formula & system & functional & remark & initial-state Ga 1s core-level binding energy shift relative to the Ga average in the defect-free film [eV] & ΔE$_{B}$(Ga 1s, initial state) with respect to the same site in the defect-free cell [eV] \\
\hline
amorphous ternary oxide containing gallium and zinc in a mole ratio of 1 to 5 & Ga atom (with a share of the trapped electrons; neighbours O at 1.87, 1.88 and 1.94 Å; nearest metal Zn at 2.44 Å; 1.55 Å from the defect) at an O vacancy (charge 0; the missing O was bonded to 1 Ga and 3 Zn; nearest metals Ga at 1.5 Å, Zn at 1.6 Å, Zn at 2.7 Å, Zn at 2.8 Å and Zn at 3.1 Å) & r2SCAN meta-GGA & not checked against measurements; a learned potential made the glass; with the core hole its sign may differ & -0.32 & -0.40 \\
amorphous ternary oxide containing gallium and zinc in a mole ratio of 2 to 1 & Ga atom (bonded to 4 O; 3.72 Å from the defect) at an O vacancy (charge +2; the missing O was bonded to 2 Ga and 1 Zn; nearest metals Ga at 1.9 Å, Ga at 2.0 Å, Zn at 2.0 Å, Zn at 3.2 Å and Ga at 3.3 Å) & r2SCAN meta-GGA & not checked against measurements; a learned potential made the glass; includes a lasting rearrangement of the glass; without the cell's charged background, about 0.2 eV higher per unit of positive charge; with the core hole its sign may differ & -0.27 & -0.07 \\
amorphous ternary oxide containing gallium and zinc in a mole ratio of 5 to 1 & Ga atom (bonded to 4 O; 2.46 Å from the defect) at an O vacancy with two H 2.7 and 4.2 Å away (charge +2; as one H on metal and a hydroxyl; the missing O was bonded to 3 Ga; the metals nearest to the vacant site are Ga at 2.0 Å, Ga at 2.1 Å, Ga at 2.4 Å, Ga at 2.8 Å and Ga at 3.4 Å) & r2SCAN meta-GGA & not checked against measurements; a learned potential made the glass; without the cell's charged background, about 0.2 eV higher per unit of positive charge; with the core hole its sign may differ & -0.20 & -0.42 \\
amorphous ternary oxide containing gallium and zinc in a mole ratio of 1 to 1 & Ga atom (bonded to 4 O; 3.71 Å from the defect) at an O vacancy holding one H (charge -1; as H on metal; the missing O was bonded to 2 Ga and 1 Zn; nearest metals Ga at 1.2 Å, Ga at 1.8 Å, Zn at 2.1 Å, Ga at 3.4 Å and Ga at 3.7 Å) & r2SCAN meta-GGA & not checked against measurements; a learned potential made the glass; metals trap two of the electrons; without the cell's charged background, about 0.2 eV higher per unit of positive charge; with the core hole its sign may differ & 0.27 & 0.17 \\
amorphous oxide with a metal composition of In:Ga:Zn = 2:3:1 & Ga atom (bonded to 5 O; 3.21 Å from the defect) at an O vacancy holding two H (charge 0; as two H on metals; the missing O was bonded to 1 In and 2 Ga; nearest metals Ga at 1.8 Å, In at 2.2 Å, Ga at 2.4 Å, Ga at 3.4 Å and Ga at 3.8 Å) & r2SCAN meta-GGA & not checked against measurements; a learned potential made the glass; with the core hole its sign may differ & 0.57 & 0.07 \\
amorphous ternary oxide containing indium and gallium in a mole ratio of 1 to 5 & Ga atom (bonded to 4 O; 2.62 Å from the defect) at interstitial H (charge -1; as H on metal; nearest metals Ga at 1.6 Å, Ga at 1.9 Å, Ga at 2.6 Å, Ga at 2.9 Å and Ga at 3.0 Å) & r2SCAN meta-GGA & not checked against measurements; a learned potential made the glass; usually not the lowest form at this charge; without the cell's charged background, about 0.2 eV higher per unit of positive charge; with the core hole its sign may differ & -0.26 & -0.18 \\
amorphous oxide with a metal composition of In:Ga:Zn = 1:4:1 & Ga atom (bonded to 4 O; 3.56 Å from the defect) at an O vacancy (charge +2; the missing O was bonded to 3 In and 1 Ga; nearest metals In at 2.4 Å, In at 2.5 Å, In at 2.5 Å, Ga at 2.5 Å and Ga at 3.2 Å) & r2SCAN meta-GGA & not checked against measurements; a learned potential made the glass; includes a lasting rearrangement of the glass; without the cell's charged background, about 0.2 eV higher per unit of positive charge; with the core hole its sign may differ & 0.41 & -0.08 \\
amorphous In-Ga-Zn oxide (In:Ga:Zn = 1:3:6) & Ga atom (bonded to 4 O; 2.75 Å from the defect) at interstitial H (charge -1; as H on metal; nearest metals Zn at 1.7 Å, Ga at 1.9 Å, Ga at 2.8 Å, In at 2.8 Å and Zn at 2.9 Å) & r2SCAN meta-GGA & not checked against measurements; a learned potential made the glass; usually not the lowest form at this charge; without the cell's charged background, about 0.2 eV higher per unit of positive charge; with the core hole its sign may differ & -0.23 & 0.03 \\
amorphous In-Ga-Zn oxide (In:Ga:Zn = 1:2:1) & Ga atom (bonded to 4 O; 3.97 Å from the defect) at interstitial H (charge -1; as H on metal; nearest metals Ga at 1.7 Å, In at 2.1 Å, Zn at 3.5 Å, Ga at 3.6 Å and Ga at 3.8 Å) & r2SCAN meta-GGA & not checked against measurements; a learned potential made the glass; usually not the lowest form at this charge; includes a lasting rearrangement of the glass; without the cell's charged background, about 0.2 eV higher per unit of positive charge; with the core hole its sign may differ & 0.58 & 0.04 \\
amorphous ternary oxide containing indium and gallium in a mole ratio of 1 to 2 & Ga atom (neighbours O at 1.78, 1.82 and 1.88 Å; H at 1.67 Å; nearest metal Ga at 2.93 Å; 1.67 Å from the defect) at an O vacancy holding one H (charge +1; as H on metal; the missing O was bonded to 2 Ga; nearest metals Ga at 1.8 Å, Ga at 2.0 Å, Ga at 2.7 Å, In at 3.3 Å and In at 3.6 Å) & r2SCAN meta-GGA & not checked against measurements; a learned potential made the glass; without the cell's charged background, about 0.2 eV higher per unit of positive charge; with the core hole its sign may differ & 0.66 & 1.06 \\
amorphous In-Ga-Zn oxide (In:Ga:Zn = 1:3:2) & Ga atom (bonded to 4 O; 3.30 Å from the defect) at an O vacancy (charge +2; the missing O was bonded to 3 Ga; nearest metals Ga at 1.9 Å, Ga at 2.1 Å, Ga at 2.4 Å, Ga at 3.3 Å and Ga at 3.3 Å) & r2SCAN meta-GGA & not checked against measurements; a learned potential made the glass; includes a lasting rearrangement of the glass; without the cell's charged background, about 0.2 eV higher per unit of positive charge; with the core hole its sign may differ & 0.40 & 0.14 \\
amorphous ternary oxide containing indium and gallium in a mole ratio of 2 to 1 & Ga atom (bonded to 5 O; 3.76 Å from the defect) at an O vacancy (charge 0; the missing O was bonded to 2 In and 2 Ga; nearest metals In at 1.8 Å, Ga at 1.8 Å, In at 2.1 Å, Ga at 2.3 Å and Ga at 3.7 Å) & r2SCAN meta-GGA & not checked against measurements; a learned potential made the glass; with the core hole its sign may differ & 0.33 & -0.15 \\
amorphous In-Ga oxide (In:Ga = 3:1) & Ga atom (with a share of the trapped electrons; neighbours O at 1.85, 1.88 and 1.95 Å; nearest metal In at 2.96 Å; 3.04 Å from the defect) at interstitial H (charge -1; as a hydroxyl; nearest metals Ga at 2.3 Å, In at 2.6 Å, In at 2.8 Å, Ga at 3.0 Å and In at 3.3 Å) & r2SCAN meta-GGA & not checked against measurements; a learned potential made the glass; the structure isn't a minimum in HSE06; it may ionize in a larger cell; metals trap two of the electrons, and in HSE06 such forms are almost never as stable as charge +1; includes a lasting rearrangement of the glass; without the cell's charged background, about 0.2 eV higher per unit of positive charge; with the core hole its sign may differ & 0.49 & 0.23 \\
amorphous Ga$_{2}$O$_{3}$ (a-Ga$_{2}$O$_{3}$) & Ga atom (bonded to 4 O; 3.95 Å from the defect) at an O vacancy holding one H (charge +1; as H on metal; the missing O was bonded to 3 Ga; nearest metals Ga at 1.7 Å, Ga at 1.9 Å, Ga at 2.8 Å, Ga at 2.9 Å and Ga at 3.2 Å) & r2SCAN meta-GGA & not checked against measurements; a learned potential made the glass; without the cell's charged background, about 0.2 eV higher per unit of positive charge; with the core hole its sign may differ & 0.29 & 0.15 \\
amorphous oxide with a metal composition of In:Ga:Zn = 3:1:1 & Ga atom (bonded to 4 O; 3.37 Å from the defect) at an O vacancy holding one H (charge +1; as H on metal; the missing O was bonded to 2 In and 1 Ga; nearest metals Ga at 1.8 Å, In at 2.1 Å, In at 2.6 Å, In at 3.2 Å and In at 3.7 Å) & r2SCAN meta-GGA & not checked against measurements; a learned potential made the glass; without the cell's charged background, about 0.2 eV higher per unit of positive charge; with the core hole its sign may differ & 0.03 & 0.06 \\
amorphous oxide with a metal composition of In:Ga:Zn = 2:1:3 & Ga atom (bonded to 5 O; to 4 O without the defect; 3.69 Å from the defect) at interstitial H (charge -1; as a hydroxyl; nearest metals Zn at 2.3 Å, In at 2.5 Å, Zn at 2.6 Å, In at 2.8 Å and In at 2.8 Å) & r2SCAN meta-GGA & not checked against measurements; a learned potential made the glass; it may ionize in a larger cell; metals trap two of the electrons, and in HSE06 such forms are almost never as stable as charge +1; without the cell's charged background, about 0.2 eV higher per unit of positive charge; with the core hole its sign may differ & 0.11 & 0.07 \\